First-principles data

Crystal & System & Method & Unit-cell angle β [°] & Crystal volume per cation-sublattice site [Å³] & Mean biaxial stress (tension positive) [GPa] \\
\hline
m-phase ZrO₂ (P21/c) with a tin content of 6.25% of all cations & coherent with the (001) plane of the polar phase at -2% biaxial strain, in its own most stable orientation, one SQS supercell (Zr₃₀Sn₂O₆₄) & r²SCAN+rVV10 & 97.7 & 34.04 & -9.0 \\